Computed values

PBE+D3(BJ) gives a 2D form of HfSSe [P2<sub>1</sub>/m] (2 layers) a hole conductivity effective mass (directional harmonic mean) of 0.211 m_0.

r2SCAN predicts that a neutral missing sulfur atom (3-fold site) in a sheet of TiS<sub>3</sub> (32-atom cell) (remark: doubtful) has an electron affinity χ of 5.21 eV.

PBE+D3(BJ) gives a bromine-for-chlorine substitution in SiPCl [P1] (1 in 10) a ΔE<sub>sub</sub> of 0.35 eV.

SCAN predicts that a (11-20) film of CaAl2Si2 (about 8 Å thick, with Li for the outermost Ca) has a vacuum work function of 4.96 eV.

PBE predicts that Mg<sub>3</sub>CdZn<sub>2</sub>O<sub>6</sub> [Cm] has a lattice parameter along the a axis of 12.16 Å, a unit-cell parameter b of 3.346 Å and a unit cell dimension c of 7.903 Å.

PBEsol predicts that ZrSiTe (100) [P4/nmm] (7.4 Å film) has a vacuum work function of 4.49 eV.

HSE06@PBE gives the (110) surface of zinc-blende SiGe [F-43m] (17.7 Å film, hydrogen-capped) an electron affinity χ of 3.33 eV.

LDA+SOC gives Ga<sub>2</sub>NP [P3m1] a DOS within ~0.4 eV of E<sub>F</sub> of 0.080 states/eV per atom.

LDA predicts that beta-Si<sub>3</sub>N<sub>4</sub> (0001) (4.4 Å film) has an IP of 6.04 eV.

r2SCAN predicts that V<sub>2</sub>AlC MAX phase (11-20) (5.8 Å film) (remark: doubtful: the average over energy may be far from the value at the Fermi level itself, and can even change the other way) has a DOS within ~0.2 eV of E<sub>F</sub> of 0.503 states/eV per atom.

PBEsol predicts that a neutral missing sulfur atom (next to 3 Sn) in TiSn<sub>3</sub>S<sub>4</sub>Te<sub>4</sub> [R3m] (24-atom cell, from the pure elements) has a defect formation enthalpy ΔH<sub>f</sub> of 1.23 eV.

PBEsol predicts that the (11-20) surface of MnNiTe2 [R-3m] (7.6 Å film) has a vacuum work function of 4.59 eV.